Computed values

| formula | system | method | remark | result |
|---|---|---|---|---|
| gaseous SiMeBr2 | name: dibromo(methyl)silicon | G0W0@ωB97X-D3(BJ)//ωB97X-D3(BJ) | not checked against measurements | binding energy of occupied level 7, counted from the highest, with levels of like energy grouped 12.8 eV; binding energy of occupied level 8, counted from the highest, with levels of like energy grouped 13.0 eV; binding energy of occupied level 9, counted from the highest, with levels of like energy grouped 15.1 eV; binding energy of occupied level 10, counted from the highest, with levels of like energy grouped 16.2 eV; binding energy of occupied level 11, counted from the highest, with levels of like energy grouped 16.8 eV; binding energy of occupied level 12, counted from the highest, with levels of like energy grouped 23.2 eV |
| gaseous Nb(NtBu)H3 | name: (tert-butylimido)trihydridoniobium | G0W0@ωB97X-D3(BJ)//ωB97X-D3(BJ) | not checked against measurements | binding energy of occupied level 7, counted from the highest, with levels of like energy grouped 14.1 eV; binding energy of occupied level 8, counted from the highest, with levels of like energy grouped 15.4 eV; binding energy of occupied level 9, counted from the highest, with levels of like energy grouped 15.6 eV; binding energy of occupied level 10, counted from the highest, with levels of like energy grouped 17.8 eV; binding energy of occupied level 11, counted from the highest, with levels of like energy grouped 22.5 eV; binding energy of occupied level 12, counted from the highest, with levels of like energy grouped 23.0 eV |
| gaseous CoBr | name: cobalt monobromide | G0W0@ωB97X-D3(BJ)//ωB97X-D3(BJ) | not checked against measurements | binding energy of occupied level 7, counted from the highest, with levels of like energy grouped 11.2 eV; binding energy of occupied level 8, counted from the highest, with levels of like energy grouped 11.6 eV; binding energy of occupied level 9, counted from the highest, with levels of like energy grouped 11.7 eV; binding energy of occupied level 10, counted from the highest, with levels of like energy grouped 22.6 eV |
| gaseous BMe2(acac) | name: (acetylacetonato)dimethylborane | G0W0@ωB97X-D3(BJ)//ωB97X-D3(BJ) | - | binding energy of occupied level 7, counted from the highest, with levels of like energy grouped 13.0 eV; binding energy of occupied level 8, counted from the highest, with levels of like energy grouped 13.4 eV; binding energy of occupied level 9, counted from the highest, with levels of like energy grouped 13.7 eV; binding energy of occupied level 10, counted from the highest, with levels of like energy grouped 14.3 eV; binding energy of occupied level 11, counted from the highest, with levels of like energy grouped 14.9 eV; binding energy of occupied level 12, counted from the highest, with levels of like energy grouped 15.2 eV |